crystal; space group; case; theory; remark; result
amorphous SiO2 surface at a coverage of 4.1 Si-CH3 groups per nm²; -; "O atom (in a molecule with no bond to the surface; bonded to H and P; donating an H bond to O; one of 2 alike) of intact adsorbed BuPO3H2, coverage 0.69 per nm²"; r2SCAN on r2SCAN+rVV10 geometries; one small patch, and a learned potential made the glass; "Bader charge of O (ground state) -1.43 e; Bader charge of O (with the core hole, counting its charge) -0.86 e; adsorbate's gain of Bader electrons with the core hole (which overstates the charge transfer) 0.09; range of the initial-state O 1s shifts over the like atoms (highest less lowest) 0.07 eV"
gaseous FeF(CO); -; name: carbonylfluoroiron; ωB97M-V//ωB97X-D3(BJ); spin-contaminated; change in the anion's energy on relaxing from the neutral's geometry -0.17 eV
Ti; P63/mmc; in tension along [10-10], other stresses relaxed; r2SCAN; "in r2SCAN the structure is unstable, or nearly so, even before it's strained; run without spin, though a magnetic state lies lower at the highest stress"; "transverse strain (along [-12-10], at 15% tensile strain) -2.7 %; transverse strain (along [-12-10], at 17.5% tensile strain) -2.6 %; transverse strain (along [-12-10], at 20% tensile strain) -2.5 %; transverse strain (along [-12-10], at 22.5% tensile strain) -2.4 %; transverse strain (along [-12-10], at 25% tensile strain) -2.4 %"
amorphous In-Ga-Zn oxide (In:Ga:Zn = 1:1:2); -; "In atom (neighbours O at 2.14, 2.16, 2.18, 2.21, 2.22 and 2.44 Å; nearest metal In at 3.20 Å; 5.08 Å from the defect) at an O vacancy (charge +1; the missing O was bonded to 2 In and 2 Zn; nearest metals Zn at 1.7 Å, In at 2.3 Å, In at 2.8 Å, Zn at 3.1 Å and Ga at 3.1 Å)"; HSE06 on r2SCAN geometries; "a learned potential made the glass; it may ionize in a larger cell; this form is never the stable one in HSE06"; "net s spin on the atom (in its PAW sphere) 0.004 electrons; net p spin on the atom (in its PAW sphere) 0.001 electrons; net d spin on the atom (in its PAW sphere) 0.000 electrons"